Calculations on an O atom (bonded to 2 In and 1 Ga; 3.48 Å from the defect) at an O vacancy (charge +2; the missing O was bonded to 3 Ga; nearest metals Ga at 2.2 Å, Ga at 2.2 Å, Ga at 2.8 Å, Ga at 2.9 Å and Ga at 3.5 Å) in a-InGaO (In:Ga = 1:1) with r2SCAN meta-GGA (remark: such values missed their lab check; a learned potential made the glass) yield a ¹⁷O quadrupole coupling C_Q (eQV_zz/h) of 5.11 MHz and an asymmetry η_Q of the quadrupole coupling tensor of 0.15. With r2SCAN meta-GGA, we obtain for an O atom (bonded to 3 Ga and 1 Zn; 2.60 Å from the defect) at interstitial H (charge -1; as H on metal; nearest metals Ga at 1.6 Å, Zn at 1.8 Å, Ga at 2.8 Å, Ga at 2.9 Å and In at 3.1 Å) in amorphous oxide with a metal composition of In:Ga:Zn = 1:4:1 (remark: such values missed their lab check; a learned potential made the glass; usually not the lowest form at this charge; includes a lasting rearrangement of the glass) a ¹⁷O quadrupole coupling C_Q (eQV_zz/h) of -2.44 MHz and an asymmetry η_Q of the quadrupole coupling tensor of 0.83. With HSE06 on r2SCAN geometries, we obtain for an O atom (bonded to 3 In and 1 Zn at 1.90 to 2.25 Å) in a-InZnO (In:Zn = 2:1) (undefected host, quenched structure no. 6) (remark: such values missed their lab check; a learned potential made the glass) a ¹⁷O quadrupole coupling C_Q (eQV_zz/h) of 1.84 MHz. Calculations on an O atom (bonded to 2 In and 2 Zn; 3.76 Å from the defect) at an O vacancy (charge +2; the missing O was bonded to 1 In, 1 Ga and 2 Zn; nearest metals Zn at 2.2 Å, Ga at 2.3 Å, Zn at 2.4 Å, In at 2.6 Å and Zn at 3.4 Å) in amorphous oxide with a metal composition of In:Ga:Zn = 2:1:3 with r2SCAN meta-GGA (remark: such values missed their lab check; a learned potential made the glass) yield a ¹⁷O quadrupole coupling C_Q (eQV_zz/h) of -3.13 MHz and an asymmetry η_Q of the quadrupole coupling tensor of 0.51. With HSE06 on r2SCAN geometries, we obtain for an O atom (bonded to 2 Ga and 1 Zn at 1.87 to 1.90 Å) in a-GaZnO (Ga:Zn = 1:2) (undefected host, quenched structure no. 5) (remark: such values missed their lab check; a learned potential made the glass) a ¹⁷O quadrupole coupling C_Q (eQV_zz/h) of 4.71 MHz. With HSE06 on r2SCAN geometries, we obtain for an O atom (bonded to 2 In and 2 Zn; 2.84 Å from the defect) at interstitial H (charge -1; as H on metal; nearest metals Zn at 1.7 Å, Zn at 1.7 Å, Zn at 2.6 Å, In at 2.6 Å and In at 3.3 Å) in amorphous In-Zn oxide (In:Zn = 1:5) (remark: such values missed their lab check; a learned potential made the glass; usually not the lowest form at this charge) a ¹⁷O quadrupole coupling C_Q (eQV_zz/h) of -2.59 MHz. Calculations on an O atom (bonded to 3 Ga; 3.60 Å from the defect) at interstitial H (charge -1; as a hydroxyl; nearest metals In at 2.3 Å, Ga at 2.5 Å, Ga at 2.6 Å, Ga at 2.7 Å and Zn at 3.0 Å) in amorphous oxide with a metal composition of In:Ga:Zn = 2:3:1 with HSE06 on r2SCAN geometries (remark: such values missed their lab check; a learned potential made the glass; metals trap two of the electrons, and in HSE06 such forms are almost never as stable as charge +1; includes a lasting rearrangement of the glass) yield a ¹⁷O quadrupole coupling C_Q (eQV_zz/h) of 4.77 MHz. With r2SCAN meta-GGA, we obtain for an O atom (bonded to 1 Ga and 2 Zn; 2.43 Å from the defect) at interstitial H (charge -1; as H on metal; nearest metals Zn at 1.6 Å, Zn at 1.8 Å, Ga at 2.9 Å, Zn at 3.2 Å and Zn at 3.3 Å) in a-GaZnO (Ga:Zn = 1:1) (remark: such values missed their lab check; a learned potential made the glass; usually not the lowest form at this charge) a ¹⁷O quadrupole coupling C_Q (eQV_zz/h) of 4.43 MHz and an asymmetry η_Q of the quadrupole coupling tensor of 0.65. Calculations on an O atom (bonded to 2 In and 1 Ga; 3.46 Å from the defect) at an O vacancy with one H 2.4 Å away (charge -1; as H on metal; the missing O was bonded to 2 In, 1 Ga and 1 Zn; the metals nearest to the vacant site are In at 1.5 Å, In at 1.8 Å, Zn at 2.6 Å, Ga at 2.9 Å and Zn at 3.7 Å) in amorphous oxide with a metal composition of In:Ga:Zn = 5:1:3 with r2SCAN meta-GGA (remark: such values missed their lab check; a learned potential made the glass; it may ionize in a larger cell; metals trap two of the electrons, and in HSE06 such forms are almost never as stable as charge +1) yield a ¹⁷O quadrupole coupling C_Q (eQV_zz/h) of 5.52 MHz and an asymmetry η_Q of the quadrupole coupling tensor of 0.60. Calculations on an O atom (bonded to 3 In and 1 Ga; 3.23 Å from the defect) at interstitial H (charge +1; as a hydroxyl; nearest metals Ga at 2.4 Å, In at 2.6 Å, Ga at 2.7 Å, Ga at 2.7 Å and In at 3.2 Å) in amorphous oxide with a metal composition of In:Ga:Zn = 3:2:1 with r2SCAN meta-GGA (remark: such values missed their lab check; a learned potential made the glass) yield a ¹⁷O quadrupole coupling C_Q (eQV_zz/h) of 1.02 MHz and an asymmetry η_Q of the quadrupole coupling tensor of 0.82. With r2SCAN meta-GGA, we obtain for an O atom (bonded to 2 In and 2 Zn at 1.95 to 2.21 Å) in a-InZnO (In:Zn = 1:1) (undefected host, quenched structure no. 7) (remark: such values missed their lab check; a learned potential made the glass) a ¹⁷O quadrupole coupling C_Q (eQV_zz/h) of 3.05 MHz and an asymmetry η_Q of the quadrupole coupling tensor of 0.87. With HSE06 on r2SCAN geometries, we obtain for an O atom (bonded to 1 In and 3 Ga at 1.95 to 2.34 Å) in a-InGaO (In:Ga = 2:1) (undefected host, quenched structure no. 3) (remark: such values missed their lab check; a learned potential made the glass; the sign means little, as η is near 1) a ¹⁷O quadrupole coupling C_Q (eQV_zz/h) of -2.32 MHz. With HSE06 on r2SCAN geometries, we obtain for an O atom (bonded to 1 In and 2 Ga; 3.50 Å from the defect) at an O vacancy (charge +2; the missing O was bonded to 3 Ga; nearest metals Ga at 2.1 Å, Ga at 2.4 Å, Ga at 2.5 Å, In at 3.2 Å and Ga at 3.3 Å) in amorphous In-Ga oxide (In:Ga = 1:2) (remark: such values missed their lab check; a learned potential made the glass) a ¹⁷O quadrupole coupling C_Q (eQV_zz/h) of 6.75 MHz. Calculations on an O atom (bonded to 3 In at 2.05 to 2.18 Å) in a-InZnO (In:Zn = 5:1) (undefected host, quenched structure no. 6) with r2SCAN meta-GGA (remark: such values missed their lab check; a learned potential made the glass) yield a ¹⁷O quadrupole coupling C_Q (eQV_zz/h) of 1.89 MHz and an asymmetry η_Q of the quadrupole coupling tensor of 0.78. With HSE06 on r2SCAN geometries, we obtain for an O atom (bonded to 2 Ga and 1 Zn at 1.86 to 1.94 Å) in amorphous Ga-Zn oxide (Ga:Zn = 2:1) (defect-free, quenched sample 5) (remark: such values missed their lab check; a learned potential made the glass) a ¹⁷O quadrupole coupling C_Q (eQV_zz/h) of 6.12 MHz. With HSE06 on r2SCAN geometries, we obtain for an O atom (bonded to 2 In and 2 Zn at 1.98 to 2.22 Å) (the higher in coupling of 2 such) in a-InZnO (In:Zn = 1:2) (undefected host, quenched structure no. 7) (remark: such values missed their lab check; a learned potential made the glass) a ¹⁷O quadrupole coupling C_Q (eQV_zz/h) of 2.98 MHz. With HSE06 on r2SCAN geometries, we obtain for an O atom (bonded to 1 In and 2 Ga; 2.84 Å from the defect) at an O vacancy holding one H (charge +1; as H on metal; the missing O was bonded to 2 Ga and 1 Zn; nearest metals Ga at 1.7 Å, Zn at 2.2 Å, Ga at 2.9 Å, Ga at 3.0 Å and Zn at 3.3 Å) in amorphous In-Ga-Zn oxide (In:Ga:Zn = 1:2:1) (remark: such values missed their lab check; a learned potential made the glass; includes a lasting rearrangement of the glass) a ¹⁷O quadrupole coupling C_Q (eQV_zz/h) of 6.23 MHz. Calculations on an O atom (bonded to 1 Ga and 3 Zn; 3.19 Å from the defect) at an O vacancy holding one H (charge +1; as H on metal; the missing O was bonded to 1 In, 1 Ga and 2 Zn; nearest metals Zn at 1.9 Å, Zn at 2.0 Å, Ga at 2.4 Å, In at 2.4 Å and Zn at 2.9 Å) in amorphous oxide with a metal composition of In:Ga:Zn = 1:3:6 with r2SCAN meta-GGA (remark: such values missed their lab check; a learned potential made the glass) yield a ¹⁷O quadrupole coupling C_Q (eQV_zz/h) of -3.07 MHz and an asymmetry η_Q of the quadrupole coupling tensor of 0.41. With HSE06 on r2SCAN geometries, we obtain for an O atom (bonded to 4 In at 2.02 to 2.58 Å) in amorphous oxide with a metal composition of In:Ga:Zn = 5:1:6 (undefected host, quenched structure no. 6) (remark: such values missed their lab check; a learned potential made the glass) a ¹⁷O quadrupole coupling C_Q (eQV_zz/h) of 3.75 MHz. Calculations on an O atom (bonded to 1 In and 3 Zn; 3.67 Å from the defect) at an O vacancy with one H 4.1 Å away (charge +1; as H on metal; the missing O was bonded to 2 Ga and 1 Zn; the metals nearest to the vacant site are Zn at 2.0 Å, Ga at 2.5 Å, Ga at 3.3 Å, In at 3.6 Å and In at 3.7 Å) in a-InGaZnO4 at a low density of 4.75 g/cm³ with HSE06 on r2SCAN geometries (remark: such values missed their lab check; a learned potential made the glass; includes a lasting rearrangement of the glass) yield a ¹⁷O quadrupole coupling C_Q (eQV_zz/h) of -3.24 MHz. With LAK on r2SCAN geometries, we obtain for an O atom (bonded to 3 Ga and 1 Zn; 3.76 Å from the defect) at an O vacancy (charge +2; the missing O was bonded to 3 Ga; nearest metals Ga at 2.2 Å, Ga at 2.4 Å, Ga at 2.5 Å, Ga at 2.5 Å and Ga at 2.8 Å) in a-GaZnO (Ga:Zn = 5:1) (remark: such values missed their lab check; a learned potential made the glass; includes a lasting rearrangement of the glass) a ¹⁷O quadrupole coupling C_Q (eQV_zz/h) of 3.43 MHz. Calculations on an O atom (bonded to 4 In; 3.10 Å from the defect) at an O vacancy holding one H (charge +1; as H on metal; the missing O was bonded to 4 In; nearest metals In at 2.0 Å, In at 2.1 Å, In at 2.2 Å, In at 2.9 Å and In at 3.5 Å) in amorphous In2O3 with LAK on r2SCAN geometries (remark: such values missed their lab check; a learned potential made the glass) yield a ¹⁷O quadrupole coupling C_Q (eQV_zz/h) of 2.88 MHz. With r2SCAN meta-GGA, we obtain for an O atom (bonded to 2 In and 2 Zn; 3.90 Å from the defect) at an O vacancy (charge 0; the missing O was bonded to 3 In and 1 Zn; nearest metals In at 1.8 Å, In at 2.0 Å, Zn at 2.5 Å, In at 2.7 Å and In at 3.5 Å) in a-InZnO (In:Zn = 1:3) (remark: such values missed their lab check; a learned potential made the glass; it may ionize in a larger cell; the sign means little, as η is near 1) a ¹⁷O quadrupole coupling C_Q (eQV_zz/h) of -2.72 MHz and an asymmetry η_Q of the quadrupole coupling tensor of 0.96. Calculations on an O atom (bonded to 4 In at 2.05 to 2.29 Å) in amorphous oxide with a metal composition of In:Ga:Zn = 10:1:1 (undefected host, quenched structure no. 6) with HSE06 on r2SCAN geometries (remark: such values missed their lab check; a learned potential made the glass) yield a ¹⁷O quadrupole coupling C_Q (eQV_zz/h) of 1.67 MHz. With HSE06 on r2SCAN geometries, we obtain for an O atom (bonded to 3 In and 1 Zn at 1.95 to 2.29 Å) in amorphous In-Ga-Zn oxide (In:Ga:Zn = 1:1:2) (defect-free, quenched sample 7) (remark: such values missed their lab check; a learned potential made the glass) a ¹⁷O quadrupole coupling C_Q (eQV_zz/h) of 2.02 MHz. Calculations on an O atom (bonded to 4 Ga at 1.83 to 2.23 Å) in a-InGaO (In:Ga = 1:5) (undefected host, quenched structure no. 5) with r2SCAN meta-GGA (remark: such values missed their lab check; a learned potential made the glass) yield a ¹⁷O quadrupole coupling C_Q (eQV_zz/h) of -4.65 MHz and an asymmetry η_Q of the quadrupole coupling tensor of 0.60. With LAK on r2SCAN geometries, we obtain for an O atom (bonded to 4 In; 3.44 Å from the defect) at an O vacancy (charge 0; the missing O was bonded to 4 In; nearest metals In at 1.7 Å, In at 2.3 Å, In at 2.6 Å, In at 2.7 Å and Ga at 2.9 Å) in amorphous In-Ga oxide (In:Ga = 3:1) (remark: such values missed their lab check; a learned potential made the glass; it may ionize in a larger cell) a ¹⁷O quadrupole coupling C_Q (eQV_zz/h) of -2.77 MHz. Calculations on an O atom (bonded to 2 In, 1 Ga and 1 Zn; 3.82 Å from the defect) at interstitial H (charge -1; as H on metal; nearest metals In at 1.8 Å, In at 2.3 Å, In at 2.7 Å, In at 3.0 Å and Ga at 3.2 Å) in amorphous oxide with a metal composition of In:Ga:Zn = 3:1:1 with HSE06 on r2SCAN geometries (remark: such values missed their lab check; a learned potential made the glass; usually not the lowest form at this charge) yield a ¹⁷O quadrupole coupling C_Q (eQV_zz/h) of 3.15 MHz.